DFT results

formula & space group & system & functional & remark & result \\
\hline
H on the clean (001) surface of monoclinic HfO$_2$ & - & coverage of 0.95 × 10¹⁴ cm⁻² & r2SCAN+rVV10 & the surface is metastable, as it has a lower form & adsorbate charge state from Bader charge analysis (net charge, electron gain negative) 0.58 e; VL shift upon adsorption -0.08 eV; absolute Hirshfeld spin moment of the adsorbate 0.04 μB \\
boron nitride & F$\bar{4}$3m, No. 216 & substitutional C on the N site (C$_\text{N}$), charge 0, spin 1/2, about C3v symmetry, nucleus: B with 3 N at 1.53 to 1.54 Å and 1 C at 1.74 Å, 1.74 Å from the atom with the most spin & HSE06 hybrid DFT & in a test radical the isotropic part was over 25% off the all-electron value & boron-11 hyperfine tensor eigenvalue closest to zero 12.5 MHz; intermediate-magnitude principal value of the ¹¹B hyperfine tensor 12.5 MHz; principal ¹¹B hyperfine coupling constant with the largest absolute value 65.7 MHz; core spin-polarisation contribution to the ¹¹B Fermi contact term -18.5 MHz \\
wz-GaN with a cation-site Sc concentration of 33.3% & - & (0001) thin film under +2% biaxial strain, one quasirandom Ga$_{32}$Sc$_{16}$N$_{48}$ supercell & r2SCAN+rVV10 & - & effective coordination number (ECN) of Ga 4.0; average bond length l$_{av}$ of Ga 1.974 Å; effective coordination number (ECN) of Sc 4.0; average bond length l$_{av}$ of Sc 2.095 Å; effective coordination number (ECN) of N 3.9; average bond length l$_{av}$ of N 2.006 Å \\
α-aluminum(III) oxide & R$\bar{3}$c, No. 167 & Cl$_\text{i}$ diffusion, path: the lowest for long-range travel, charge +1 & DFT (PBEsol) & a rival form or path lies close; not checked against measurements & migration volume (positive if pressure raises the barrier) -1.3 Å³; dE_m/dε for in-plane biaxial strain, (001) plane (ε > 0 in tension) 165 meV/%; lowest (signed) strain coefficient of the migration energy among orientations, under uniaxial tension along [100] -22 meV/%; largest (most positive) strain coefficient of the migration energy among orientations, under uniaxial tension along [100] 168 meV/% \\
hydroxylated ($\bar{1}$11) surface of monoclinic ZrO$_2$ with 4.5 bridging OH groups per nm² & - & O atom (in CHO2; bonded to C, and to Zr of the surface; one of 2 alike) of reacted HCOOH (split into CHO2 (on Zr) and H (on O)), coverage 0.75 × 10¹⁴ cm⁻² & PBEsol ΔSCF on r2SCAN+rVV10 geometries & not checked against measurements; other products may be lower & O 1s binding energy minus that of O bonded to C in gaseous HCOOH -1.79 eV \\
HfSiO4 & I41/amd & N on O's site next to a vacancy of O, charge +1, atom: N with 1 Si at 1.63 Å and 2 Hf at 2.15 Å, part of the defect & HSE06 ΔSCF on r2SCAN geometries & such values missed their lab check & N 1s core-level shift with respect to N_O in the -1 charge state 1.25 eV \\
single S atom adsorbed on graphene & - & - & transition-state theory on rev-vdW-DF2 with r2SCAN+rVV10's prefactor & the same calculation in r2SCAN+rVV10 missed its lab check on barriers & adatom hop rate per path along the easy diffusion direction at 25 °C 5.1e+08 s⁻¹; adatom hop rate per path along the easy diffusion direction at 100 °C 4.1e+09 s⁻¹; adatom hop rate per path along the easy diffusion direction at 250 °C 4.4e+10 s⁻¹; adatom hop rate per path along the easy diffusion direction at 400 °C 1.6e+11 s⁻¹ \\
Al(CH$_3$CH(CH$_2$)CH$_3$)F$_2$* → AlF$_2$* + CH$_3$CH(CH$_2$)CH$_3$* on RhAl(110) (mixed Al/Rh termination) & - & - & harmonic transition-state theory on rev-vdW-DF2 & this method missed its lab check on barriers & log10 of the forward rate constant in s⁻¹ at 200 °C 8.9; log10 of the forward rate constant in s⁻¹ at 300 °C 9.5; log10 of the forward rate constant in s⁻¹ at 400 °C 10.0; log10 of the reverse reaction rate per site in s⁻¹ at unit coverages and 300 °C 9.3; log10 of the reactive sticking coefficient at 300 °C 0.0 \\
reduced-density amorphous InGaZnO$_4$ (ρ = 4.75 g cm⁻³) & - & Ga atom (bonded to 4 O; 2.58 Å from the defect) at an O vacancy (charge +2; the missing O was bonded to 1 In and 2 Ga; nearest metals In at 2.5 Å, Ga at 2.6 Å, Ga at 2.8 Å, Zn at 3.3 Å and Zn at 3.3 Å) & LAK on r2SCAN geometries & such values missed their lab check; a learned potential made the glass & ⁷¹Ga QCC (C_Q) 27.0 MHz \\
isolated W atom on defective free-standing ML 1T-HfS$_2$ (one V_S, upper S sublayer) & - & deposited from above, final relaxed position, 47 atoms in the periodic sheet & HSE06+rVV10 on r2SCAN+rVV10 geometries & - & highest occupied eigenvalue aligned to the electrostatic vacuum potential on the atom's side -5.72 eV; LUMO energy referenced to vacuum at the atom-bearing face -4.52 eV \\
clean tungsten (110) surface & - & reaction Hf(NMe2)4 → Hf(NMe2)3* + NMe2* (Hf(NMe2)4 = tetrakis(dimethylamido)hafnium) at a full inhibitor layer of acetic acid (bound by AcOH → C2H3O2* + ½ H2; 7.4 per nm²), surface cell area 1.48 nm², p = 10 Pa & transition-state theory on rev-vdW-DF2//r2SCAN+rVV10 & not checked against measurements; from a constrained structure, not a true saddle; the final products' energy is unknown; the inhibitors move aside, over an unknown barrier; with estimated vibrations & log10 of the net rate per site in s⁻¹ at 150 °C, ignoring competing reactions -80.3; log10 of the net rate per site in s⁻¹ at 250 °C, ignoring competing reactions -66.3; log10 of the net rate per site in s⁻¹ at 350 °C, ignoring competing reactions -56.8 \\
OH⁻-induced splitting of Si(OSiH$_3$)F$_2$-OSiH$_3$ (SiO$_2$ model cluster) at its Si–O bond under aqueous conditions & - & 3 additional explicit H₂O, etchant at 1 mol L⁻¹, associative reaction path & ωB97M-V/C-PCM//B3LYP-D4 & this method missed its lab check; the change with temperature is unreliable & common logarithm of the transition-state theory (TST) rate per bond per second in 1 molar etchant at 80 °C 3.4 \\
the reaction Al(CH3)2Cl2* → Al(CH3)2Cl* + Cl* on Al/Co-terminated CoAl(110) & - & - & RPBE//rev-vdW-DF2 & a bond is so stretched that an adsorbate may be little more than its pieces; a pose with a barely broken bond is lower & forward activation barrier from the adsorbed reactant 0.20 eV \\
Ti$_2$TlC & P6$_3$/mmc, No. 194 & cell and coordinates from the r²SCAN meta-GGA & HSE06 hybrid DFT & - & (ρ₀λ)_a, constant mean free path 15.2 ×10⁻¹⁶ Ω m²; (ρ₀λ)_c, constant mean free path 77.3 ×10⁻¹⁶ Ω m²; resistivity × mean free path (constant MFP, based on direction-averaged conductivity) 20.8 ×10⁻¹⁶ Ω m² \\
CH$_3$CHCH* dissociation to CH$_3$CCH* + H* on the NiAl(110) surface exposing both Al and Ni & - & - & harmonic transition-state theory on rev-vdW-DF2 & this method missed its lab check on barriers & log10 of the forward rate constant in s⁻¹ at 200 °C 6.8; log10 of the forward rate constant in s⁻¹ at 300 °C 7.9; log10 of the forward rate constant in s⁻¹ at 400 °C 8.6; log10 of the reverse reaction rate per site in s⁻¹ at unit coverages and 300 °C 4.3 \\
rhenium & P6$_3$/mmc, No. 194 & Cd on Re's site at the I2 stacking fault on (0001) & PBEsol on r2SCAN geometries & not checked against measurements; the reference site may not be converged & E$_{seg}$ at the site nearest the fault plane, negative for binding 0.012 eV; segregation energy at the lowest-energy site near the fault (negative = bound) -0.031 eV \\